First-principles data

Within DFT-PBE, Al incorporated on the Zn sublattice (Al_Zn) (4-fold site) in ordered inverse spinel O4TiZn2 (on 1 of 8 sublattice sites) (remark: doubtful) is found to have a net μ_spin per cell of 0.927 Bohr magnetons and a largest atomic spin magnetic moment of 0.324 Bohr magnetons.
Within r2SCAN+D3(BJ), Nb incorporated on the Mo sublattice (Nb_Mo) (next to 6 Se) in trigonal Mo2SSe3 [No. 156] (25% Nb substitution) (remark: doubtful: the moment doesn't fit the electron count, so bands are partly filled on this k-mesh) is found to have a net μ_spin per cell of 0.756 Bohr magnetons and a largest atomic spin magnetic moment of 0.490 Bohr magnetons.